Relaxed structures from a DFT study of Ga on Al's site near the interface of Al2O3 on Al0.25Ga0.75N(0001)

They can include metastable forms and reference structures, such as a clean host or a free molecule. Learned potentials proposed many of the starting structures, and made any amorphous part.

A periodic cell (Al141Ga113H8N150O158), relaxed in HSE06:
570
Lattice="11.037 11.47 0 -11.92 11.47 0 -0.3357 -0.4538 23.5157" pbc="T T T"
N -8.436 12.357 0.019
N 3.048 12.358 0.017
N -6.35 14.65 0.048
N 5.136 14.653 0.043
N 2.523 4 0.122
N -0.534 4.799 0.122
N -3.645 5.506 0.077
N 0.799 10.093 0.067
N 2.083 15.47 0.123
N -0.974 16.263 0.122
N -4.083 16.963 0.075
N 0.355 21.562 0.068
N 0.349 1.684 0.208
N 4.705 6.291 0.21
N -4.565 8.601 0.193
N 6.916 8.592 0.19
N -0.088 13.154 0.207
N -3.201 13.869 0.159
N 8.271 13.875 0.199
N 4.264 17.763 0.209
N 1.73 7.084 0.286
N -1.443 7.849 0.33
N -7.538 9.331 0.258
N 3.943 9.33 0.256
N -2.368 10.925 0.332
N 9.11 10.918 0.333
N -5.391 11.637 0.325
N 6.091 11.633 0.322
N 1.288 18.552 0.287
N -1.884 19.31 0.333
Al -6.754 12.931 0.731
Al 4.73 12.931 0.728
Ga 1.738 13.65 0.727
Ga -9.743 13.65 0.726
Ga -4.579 15.188 0.691
Ga 6.893 15.207 0.706
Ga -1 3.012 0.762
Ga 1.218 5.257 0.809
Ga -1.915 6.006 0.812
Ga -4.948 6.773 0.786
Ga -8.919 10.626 0.763
Ga 2.563 10.626 0.76
Ga -0.525 11.341 0.811
Ga -1.449 14.475 0.756
Ga -7.606 15.935 0.77
Ga 3.874 15.936 0.768
Ga 0.775 16.725 0.809
Ga -2.355 17.467 0.814
Ga -5.387 18.233 0.783
Ga -0.969 22.81 0.812
Al 3.482 7.575 0.851
Ga 0.351 8.356 0.856
Ga -2.817 9.098 0.902
Ga 8.661 9.088 0.904
Al -5.822 9.84 0.867
Al 5.66 9.835 0.864
Al -3.643 12.19 0.886
Al 7.835 12.178 0.894
Al 3.039 19.046 0.851
Ga -0.092 19.823 0.857
N -0.969 2.973 2.714
N 4.307 4.492 2.73
N -4.964 6.803 2.741
N 6.515 6.799 2.74
N 3.392 7.562 2.738
N -8.935 10.67 2.725
N 2.545 10.671 2.723
N -6.758 12.865 2.677
N 4.724 12.866 2.675
N -9.774 13.641 2.703
N 1.706 13.64 2.703
N -1.411 14.44 2.71
N -4.53 15.197 2.692
N 6.948 15.201 2.699
N 3.867 15.962 2.729
N 2.949 19.032 2.738
N 1.232 5.304 2.762
N -1.874 6.016 2.767
N 0.387 8.309 2.797
N -2.761 9.093 2.819
N 8.718 9.09 2.82
N -5.827 9.893 2.753
N 5.653 9.892 2.751
N -0.536 11.372 2.754
N 10.941 11.372 2.755
N -3.686 12.154 2.764
N 7.793 12.152 2.769
N 0.791 16.773 2.762
N -2.316 17.483 2.769
N -0.056 19.778 2.798
Ga 2.542 3.977 3.347
Ga -7.619 9.368 3.35
Ga 3.861 9.368 3.349
Al -5.425 11.655 3.341
Al 6.053 11.654 3.342
Al -8.485 12.402 3.338
Al 2.996 12.402 3.337
Ga -6.29 14.665 3.321
Ga 5.188 14.665 3.324
Ga 2.101 15.447 3.346
Ga 0.359 1.699 3.358
Ga -0.536 4.75 3.384
Ga -3.654 5.509 3.363
Ga 4.745 6.284 3.354
Al 1.676 7.046 3.377
Ga -1.417 7.809 3.384
Ga -4.533 8.582 3.408
Ga 6.946 8.579 3.408
Ga 0.804 10.118 3.399
Ga -2.321 10.892 3.394
Ga 9.158 10.888 3.397
Ga -0.082 13.169 3.356
Ga -3.192 13.947 3.355
Ga 8.286 13.947 3.357
Ga -0.977 16.217 3.383
Ga -4.096 16.973 3.359
Ga 4.304 17.755 3.354
Al 1.234 18.515 3.377
Ga -1.858 19.275 3.385
Ga 0.361 21.587 3.4
N -5.403 11.65 5.242
N 6.075 11.649 5.243
N 0.308 1.722 5.316
N -2.7 2.477 5.316
N 2.539 3.977 5.3
N -0.556 4.708 5.344
N -3.672 5.546 5.316
N -6.688 6.315 5.312
N 4.79 6.315 5.312
N 1.661 7.036 5.276
N -1.447 7.839 5.336
N -7.644 9.388 5.301
N 3.835 9.388 5.3
N -10.658 10.127 5.346
N 0.822 10.128 5.345
N -2.31 10.84 5.348
N 9.169 10.839 5.349
N -8.52 12.368 5.257
N 2.959 12.368 5.256
N -0.133 13.192 5.314
N -3.141 13.947 5.315
N -6.28 14.685 5.281
N 5.198 14.685 5.282
N 2.099 15.447 5.299
N -0.997 16.177 5.343
N -4.113 17.014 5.314
N 1.219 18.506 5.276
N -1.889 19.308 5.336
N -4.494 8.564 5.359
N 6.984 8.562 5.359
Ga 2.092 2.193 5.946
Al -0.978 2.959 5.947
Ga -4.068 3.734 5.918
Ga 4.316 4.507 5.891
Ga -1.878 6.028 5.923
Al -4.953 6.807 5.911
Al 6.526 6.806 5.91
Ga -8.054 7.583 5.916
Ga 3.425 7.583 5.915
Ga 0.344 8.328 5.937
Al -2.748 9.087 5.931
Al 8.731 9.085 5.932
Ga -5.851 9.87 5.914
Ga 5.628 9.869 5.914
Al -8.932 10.633 5.925
Al 2.548 10.633 5.924
Ga -3.638 12.151 5.925
Ga 7.84 12.151 5.925
Ga -6.749 12.9 5.9
Ga 4.73 12.9 5.901
Ga 1.652 13.663 5.945
Al -1.42 14.428 5.947
Ga -4.509 15.204 5.917
Ga 3.874 15.977 5.892
Ga -2.32 17.496 5.922
Ga -0.098 19.798 5.937
Ga -0.093 -0.08 5.964
Ga 1.219 5.254 5.951
Ga -0.534 11.39 5.962
Ga 0.778 16.724 5.95
N 4.268 4.497 7.832
N -4.947 6.808 7.799
N 6.532 6.808 7.798
N -2.727 9.1 7.828
N 8.752 9.1 7.829
N -8.913 10.609 7.826
N 2.566 10.609 7.825
N 3.827 15.967 7.833
N -0.059 -0.05 7.922
N 2.057 2.229 7.924
N -0.981 2.906 7.859
N -4.042 3.702 7.871
N 1.25 5.227 7.927
N -1.862 6.013 7.864
N -8.047 7.624 7.869
N 3.431 7.624 7.868
N 0.347 8.317 7.886
N -5.895 9.878 7.862
N 5.584 9.878 7.861
N -0.5 11.421 7.92
N -3.637 12.177 7.884
N 7.842 12.177 7.885
N -6.762 12.917 7.852
N 4.717 12.917 7.853
N 1.616 13.699 7.923
N -1.422 14.376 7.858
N -4.484 15.172 7.87
N 0.809 16.697 7.927
N -2.303 17.483 7.864
N -0.094 19.787 7.886
Ga -6.722 6.3 8.414
Ga 4.757 6.3 8.414
Ga -4.519 8.62 8.437
Ga 6.96 8.62 8.438
Ga -6.294 14.707 8.438
Ga 5.184 14.707 8.439
Al 0.329 1.691 8.543
Al -2.731 2.451 8.459
Al 2.571 3.971 8.479
Ga -0.572 4.72 8.504
Ga -3.639 5.525 8.467
Ga 1.678 7.055 8.506
Ga -1.422 7.795 8.504
Al -7.623 9.38 8.467
Al 3.856 9.38 8.467
Ga -10.67 10.096 8.536
Ga 0.808 10.096 8.535
Ga -2.285 10.888 8.499
Ga 9.193 10.887 8.5
Ga -5.42 11.664 8.5
Ga 6.058 11.663 8.501
Ga -8.526 12.393 8.509
Ga 2.953 12.393 8.509
Al -0.112 13.161 8.542
Al -3.172 13.921 8.458
Al 2.13 15.441 8.479
Ga -1.014 16.189 8.503
Ga -4.08 16.994 8.466
Ga 1.237 18.524 8.506
Ga -1.863 19.264 8.504
N -2.701 2.472 10.342
N -6.709 6.279 10.334
N 4.77 6.28 10.334
N -3.143 13.943 10.341
N 2.652 3.982 10.39
N -3.667 5.538 10.416
N -4.54 8.7 10.372
N 6.939 8.701 10.373
N -7.624 9.415 10.365
N 3.855 9.415 10.364
N -2.263 10.885 10.446
N 9.216 10.885 10.447
N -6.316 14.742 10.374
N 5.163 14.741 10.375
N 2.211 15.451 10.39
N -4.109 17.008 10.415
N 0.304 1.683 10.495
N -0.603 4.7 10.475
N 1.695 7.029 10.48
N -1.416 7.761 10.451
N -10.627 10.044 10.501
N 0.851 10.045 10.5
N -5.458 11.678 10.463
N 6.021 11.677 10.463
N -8.552 12.363 10.479
N 2.927 12.363 10.479
N -0.137 13.153 10.494
N -1.044 16.17 10.475
N 1.253 18.499 10.48
N -1.858 19.231 10.452
Ga -4.073 3.717 10.916
Ga 1.234 5.201 10.89
Ga -4.515 15.188 10.915
Ga 0.793 16.671 10.889
Al -1.021 2.934 11.041
Al 4.384 4.563 10.985
Ga -4.974 6.868 10.957
Ga 6.505 6.869 10.958
Ga -7.982 7.598 10.97
Ga 3.497 7.599 10.97
Ga -2.73 9.109 10.998
Ga 8.748 9.108 10.999
Al -5.884 9.91 10.986
Al 5.594 9.91 10.987
Ga -6.796 12.985 11.025
Ga 4.683 12.984 11.025
Al -1.462 14.404 11.04
Al 3.943 16.032 10.985
Ga 2.085 2.232 11.064
Ga 0.341 8.256 11.143
Al -8.925 10.602 11.108
Al 2.554 10.602 11.108
Ga -3.637 12.161 11.053
Ga 7.841 12.16 11.055
Ga 1.644 13.701 11.065
Ga -0.101 19.725 11.143
Ga -1.94 6.012 11.17
Ga -11.978 11.287 11.182
Ga -0.5 11.287 11.181
Ga -2.382 17.482 11.169
H -3.599 12.19 12.593
H 7.879 12.19 12.595
O 1.155 4.99 12.72
O -4.872 7.35 12.722
O 6.607 7.352 12.722
O -6.145 9.908 12.726
O 5.332 9.911 12.727
O -4.583 14.836 12.747
O 6.896 14.837 12.749
O 0.716 16.459 12.718
O -7.595 7.48 12.771
O 3.884 7.482 12.771
O -2.403 8.959 12.82
O -7.18 13.492 12.844
O 4.301 13.488 12.845
O -7.182 16.232 12.751
O 4.297 16.229 12.752
O -2.843 20.429 12.821
O -1.072 2.978 12.868
O -8.885 10.787 12.905
O 2.592 10.784 12.903
O -1.512 14.446 12.866
O 1.88 2.428 12.988
O -2.472 6.113 13.005
O 0.239 7.873 13.046
O -0.238 10.727 12.988
O 1.439 13.897 12.989
O -2.913 17.582 13.004
O -0.201 19.343 13.047
O -0.678 22.197 12.989
Al -3.314 7.648 13.555
Al 5.253 14.85 13.627
Al -6.226 14.852 13.625
Al -3.754 19.118 13.556
Al 0.514 3.561 13.665
Al -6.149 8.295 13.691
Al 5.329 8.297 13.692
Al -3.162 14.317 13.746
Al 0.073 15.031 13.665
Al -2.72 2.849 13.75
Al 3.999 6.042 13.795
Al 0.839 6.371 13.785
Al -7.311 10.735 13.832
Al 4.164 10.739 13.836
Al 3.559 17.511 13.795
Al 0.399 17.84 13.784
Al -0.897 9.192 13.944
Al -1.337 20.663 13.943
Al -8.591 13.629 13.982
Al 2.889 13.626 13.981
Al 1.144 11.148 14.186
Al -10.334 11.151 14.188
O -0.364 5.358 14.598
O 2.415 6.169 14.646
O -3.22 12.748 14.621
O 8.26 12.748 14.622
O -0.804 16.824 14.595
O 1.975 17.635 14.646
Al -2.144 5.706 14.793
O -4.504 8.562 14.751
O 6.974 8.563 14.752
O -6.366 11.869 14.813
O 5.116 11.868 14.817
O -7.763 14.994 14.845
O 3.717 14.99 14.844
Al -2.585 17.173 14.791
O -6.367 6.781 14.911
O 5.111 6.782 14.911
O -7.227 9.306 14.864
O 4.251 9.308 14.867
O -1.88 7.602 14.987
O 2.674 12.145 14.985
O -8.809 12.152 14.989
O -2.892 15.424 15.046
O -2.323 19.068 14.985
O 0.45 0.797 15.068
O -2.448 3.956 15.051
O 0.752 9.643 15.121
O -1.993 10.194 15.112
O 9.488 10.193 15.115
O 0.01 12.265 15.068
O -5.22 14.379 15.08
O 6.262 14.378 15.082
O 0.314 21.115 15.121
Al -1.743 11.915 15.258
Al 9.735 11.915 15.261
O 0.845 3.352 15.398
Al -4.866 12.552 15.431
Al 6.616 12.551 15.437
O 0.403 14.819 15.398
O -3.951 5.851 15.532
O -4.394 17.32 15.53
Al -3.462 9.541 15.835
Al 8.018 9.539 15.838
Al -4.961 7.24 16.005
Al 6.517 7.239 16.004
Al -3.97 4.137 16.182
Al -4.414 15.606 16.179
Al -0.116 4.742 16.328
Al -0.558 16.208 16.326
Al 2.362 6.346 16.417
O -4.198 11.008 16.403
O 7.285 11.008 16.406
Al -7.396 12.22 16.351
Al 4.088 12.217 16.354
Al 1.923 17.81 16.418
Al 0.556 1.931 16.557
Al -7.444 9.026 16.553
Al 4.035 9.027 16.556
Al 0.112 13.399 16.557
Al -7.563 15.325 16.587
Al 3.918 15.321 16.587
O -8.956 8.092 16.726
O 2.52 8.098 16.728
O -1.161 1.287 16.78
O -1.729 5.693 16.82
Al 0.993 9.105 16.77
O -1.603 12.752 16.779
O -2.169 17.156 16.814
Al 0.555 20.57 16.768
O 0.747 6.141 16.866
Al -1.83 7.473 16.907
O 0.308 17.604 16.867
Al -2.272 18.935 16.904
O -3.487 8.174 16.976
O -5.759 12.802 17.03
O 5.723 12.8 17.037
O -3.928 19.639 16.976
O -8.096 13.73 17.133
O 3.381 13.725 17.129
O -6.162 7.947 17.221
O 5.314 7.943 17.221
O -5.986 15.881 17.23
O 5.494 15.882 17.226
O 3.272 5.109 17.287
O -0.669 8.777 17.299
O -7.521 10.658 17.296
O 3.96 10.657 17.3
O 2.834 16.574 17.287
O -1.106 20.233 17.294
O -0.2 3.413 17.553
O -0.645 14.879 17.551
O -2.983 3.703 17.671
O -3.425 15.171 17.664
Al 6.733 11.749 17.932
Al -4.75 11.752 17.925
Al -2.305 13.853 17.95
Al -1.862 2.384 17.955
O -10.4 12.797 17.997
O 1.076 12.797 18
O -9.909 9.797 18.357
O 1.567 9.803 18.359
Al -2.4 5.248 18.558
O -3.429 12.572 18.646
O 8.058 12.566 18.65
Al -2.84 16.712 18.557
Al -8.665 13.701 18.807
Al 2.802 13.7 18.798
O -1.752 7.124 18.862
Al -6.412 7.59 18.944
Al 5.065 7.583 18.943
O -2.194 18.576 18.857
Al -1.2 9.209 18.974
Al 5.439 16.026 19.043
Al -1.634 20.672 18.964
O -5.577 10.71 19.088
O 5.909 10.694 19.085
Al -10.393 11.379 19.095
Al 1.081 11.381 19.102
Al -6.034 16.013 19.05
O 2.102 3.592 19.218
Al 2.925 5.22 19.244
O -2.796 10.019 19.224
O 8.69 10.002 19.207
Al -7.396 10.569 19.212
Al 4.089 10.569 19.216
O -0.634 10.924 19.181
O 1.652 15.061 19.214
Al 2.489 16.681 19.244
O -1.067 22.386 19.163
Al 0.273 3.372 19.339
O 4.646 5.919 19.3
O -7.74 8.733 19.264
O 3.741 8.731 19.264
Al -0.171 14.836 19.337
O 4.204 17.399 19.302
O 1.684 6.566 19.357
O 1.244 18.026 19.358
O -0.917 2.062 19.48
O -0.833 4.853 19.49
Al 1.943 8.368 19.527
O -8.525 11.992 19.471
O 2.957 11.995 19.472
O -1.366 13.532 19.48
O -7.139 14.664 19.532
O 4.312 14.692 19.519
O -1.281 16.31 19.496
Al 1.501 19.831 19.526
O -3.964 5.141 19.563
Al -2.075 11.862 19.566
Al 9.418 11.854 19.558
O -4.395 16.582 19.576
Al -0.185 6.579 19.692
Al -4.373 9.613 19.733
Al 7.116 9.594 19.724
Al -0.627 18.038 19.692
O -4.997 8.027 19.818
O 6.488 8.008 19.812
O 0.117 8.433 19.958
O -0.325 19.892 19.95
O -10.341 11.116 21.016
O 1.141 11.122 21.018
O 6.189 13.408 21.146
O 0.538 3.54 21.221
O 3.04 5.038 21.176
O -7.503 10.527 21.193
O 3.979 10.527 21.191
O -5.215 13.474 21.23
O 0.096 14.996 21.222
O 2.601 16.503 21.177
O -9.437 8.581 21.347
O 2.044 8.586 21.347
O 8.896 11.946 21.282
O -2.636 12 21.293
O -8.525 13.67 21.431
O 2.95 13.673 21.43
Al -6.706 14.325 21.416
Al 4.751 14.333 21.401
O -6.137 16.148 21.428
O 5.346 16.147 21.423
O -2.556 3.831 21.461
Al -3.901 5.073 21.508
O -0.669 6.297 21.458
O -4.252 9.685 21.504
O 7.237 9.662 21.497
Al -8.746 11.842 21.549
Al 2.739 11.843 21.546
O -2.994 15.233 21.482
Al -4.34 16.509 21.515
O -1.111 17.748 21.458
O -3.472 6.86 21.61
O -6.665 7.558 21.607
O 4.815 7.555 21.603
O -1.461 9.201 21.628
Al 0.471 9.518 21.629
O -3.911 18.304 21.611
O -1.894 20.644 21.632
Al 0.029 20.982 21.631
Al -0.892 4.479 21.72
Al -1.337 15.93 21.72
Al 2.232 3.556 21.751
Al -4.867 8.004 21.763
Al 6.617 7.985 21.757
Al -3.599 13.507 21.779
Ga 7.85 13.49 21.785
Al 1.787 15.025 21.754
Al 4.46 5.81 21.858
Al -7.818 8.921 21.906
Al 3.664 8.92 21.904
Al 4.02 17.282 21.856
Al -1.857 7.466 22.019
Al -2.737 10.398 22.028
Al 8.752 10.366 22.03
Al -2.298 18.914 22.021
H 0 1.207 22.704
H -0.431 12.678 22.703
H 1.365 6.654 22.783
H -5.698 11.162 22.817
H 5.783 11.158 22.814
H 0.921 18.122 22.784
